Simulation summary

crystal, symmetry, theory, result
La2PtS, R-3m, r2SCAN+rVV10, mean La Bader volume 22.2 Å^3; mean Pt Bader volume 33.0 Å^3; mean S Bader volume 29.7 Å^3
Br7Mn2Tl2, "P-1, #2", r2SCAN+U+rVV10, mean Tl Bader volume 29.8 Å^3; mean Mn Bader volume 12.9 Å^3; mean Br Bader volume 35.8 Å^3
C10H10CoN12O2, "P21/c, #14", r2SCAN+rVV10, mean Co Bader volume 9.4 Å^3; mean C Bader volume 8.8 Å^3; mean O Bader volume 17.6 Å^3; mean N Bader volume 13.5 Å^3; mean H Bader volume 4.3 Å^3
Tl2PdF8, C2/m, r2SCAN, mean Tl Bader volume 14.7 Å^3; mean Pd Bader volume 14.5 Å^3; mean F Bader volume 14.1 Å^3